First-principles data

formula  symmetry  method  result
Fe2CoNi5  Pbam  r²SCAN + SOC  m_L(Fe) with spins along the a direction 0.050 μ_B; orbital moment μ_L of Fe for b-axis magnetisation 0.050 μ_B; orbital moment μ_L of Co for b-axis magnetisation 0.066 μ_B
trigonal Fe2Te  P-3m1, #164  r²SCAN + SOC  orbital magnetic moment of tellurium with spins along c -0.021 μ_B
tetragonal Fe2ZnAl3  P4/mmm, #123  r²SCAN + SOC  orbital magnetic moment of iron with spins along c 0.040 μ_B; m_L(Fe) with spins along the a direction 0.042 μ_B
monoclinic VAuGa  P21/m, #11  r²SCAN + SOC  orbital magnetic moment of vanadium with spins along [1 0 −0.41] -0.012 μ_B; orbital magnetic moment of gallium with spins along [1 0 −0.41] -0.002 μ_B; orbital magnetic moment of vanadium with spins along [1 0 0.37] -0.008 μ_B; orbital magnetic moment of gallium with spins along [1 0 0.37] 0.000 μ_B
Sc3Co2IrSn3  P-62m  r²SCAN + SOC  orbital magnetic moment of scandium with spins along c 0.001 μ_B; orbital magnetic moment of cobalt with spins along c 0.078 μ_B; orbital magnetic moment of iridium with spins along c -0.001 μ_B; Sc orbital moment for magnetization along [120] -0.005 μ_B
rhombohedral Y2Fe3Co  R-3m, #166  r²SCAN + SOC  orbital magnetic moment of yttrium with spins along c -0.009 μ_B; orbital magnetic moment of iron with spins along c 0.050 μ_B; m_L(Fe) with spins along the a direction 0.050 μ_B
tetragonal CrNi12Ge3  P4/mmm, #123  r²SCAN + SOC  orbital magnetic moment of chromium with spins along c -0.005 μ_B; m_L(Cr) with spins along the a direction 0.004 μ_B
orthorhombic FeNiCu  Imm2, #44  r²SCAN + SOC  orbital moment μ_L of Fe for b-axis magnetisation 0.056 μ_B; orbital magnetic moment of iron with spins along c 0.058 μ_B
Mg2FeSbO6  R3  r²SCAN + SOC  orbital magnetic moment of iron with spins along [−0.02 1 0.03] 0.015 μ_B; orbital magnetic moment of iron with spins along [1 0.46 0.27] 0.015 μ_B
Fe4Zn  Fmmm  r²SCAN + SOC  orbital magnetic moment of zinc with spins along c -0.001 μ_B; m_L(Zn) with spins along the a direction -0.002 μ_B
Rh2Pt9Au  P4/mmm  r²SCAN + SOC  orbital magnetic moment of rhodium with spins along c 0.033 μ_B; orbital magnetic moment of gold with spins along c 0.006 μ_B; m_L(Rh) with spins along the a direction 0.043 μ_B; m_L(Au) with spins along the a direction 0.006 μ_B
tetragonal RhPd12Ag3  P4/mmm, #123  r²SCAN + SOC  orbital magnetic moment of rhodium with spins along c 0.124 μ_B; Rh orbital moment for magnetization along [110] 0.126 μ_B
orthorhombic VCoNiPt  Pmmm, #47  r²SCAN + SOC  orbital moment μ_L of Ni for b-axis magnetisation 0.009 μ_B
tetragonal Co2RhPt  I4/mmm, #139  r²SCAN + SOC  orbital magnetic moment of rhodium with spins along c 0.032 μ_B; orbital magnetic moment of platinum with spins along c 0.097 μ_B; m_L(Co) with spins along the a direction 0.078 μ_B; m_L(Rh) with spins along the a direction 0.056 μ_B; m_L(Pt) with spins along the a direction 0.122 μ_B
cubic CoNiP  F-43m, #216  r²SCAN + SOC  orbital magnetic moment of cobalt with spins along c 0.024 μ_B; m_L(Co) with spins along the a direction 0.027 μ_B
MnGa2WO8  Cmmm  r²SCAN + SOC  Mn orbital moment for magnetization along [130] -0.016 μ_B; orbital magnetic moment of manganese with spins along [1 −0.30 0] -0.025 μ_B
tetragonal CrB  -  r²SCAN + SOC  orbital magnetic moment of chromium with spins along [−0.90 −0.90 1] -0.003 μ_B
orthorhombic MnCoB2  Amm2, #38  r²SCAN + SOC  m_L(Mn) with spins along the a direction 0.009 μ_B; orbital magnetic moment of manganese with spins along c 0.010 μ_B
rhombohedral Sr2Ni17  R-3m, #166  r²SCAN + SOC  orbital magnetic moment of strontium with spins along c -0.002 μ_B; m_L(Sr) with spins along the a direction -0.002 μ_B
monoclinic Ba2Mn2S5  C2/m, #12  r²SCAN + SOC  orbital moment μ_L of Mn for b-axis magnetisation 0.004 μ_B; Mn orbital moment for magnetization along [2 0 −1] 0.000 μ_B
tetragonal MnAu6Sn  P4/mmm, #123  r²SCAN + SOC  orbital magnetic moment of manganese with spins along c 0.003 μ_B; m_L(Mn) with spins along the a direction 0.008 μ_B
orthorhombic FeCo14Ga  Cmmm, #65  r²SCAN + SOC  m_L(Fe) with spins along the a direction 0.054 μ_B; orbital magnetic moment of iron with spins along c 0.049 μ_B
monoclinic FeCoSi2  P21, #4  r²SCAN + SOC  orbital magnetic moment of iron with spins along [−0.81 0 1] 0.012 μ_B; orbital magnetic moment of cobalt with spins along [−0.81 0 1] 0.006 μ_B; orbital magnetic moment of iron with spins along [1 0 0.81] 0.005 μ_B; orbital magnetic moment of cobalt with spins along [1 0 0.81] 0.011 μ_B
monoclinic KV(SO4)2  C2/m, #12  r²SCAN + SOC  orbital magnetic moment of vanadium with spins along [0.27 −0.07 1] -0.037 μ_B; orbital magnetic moment of vanadium with spins along [−0.02 1 0.03] -0.037 μ_B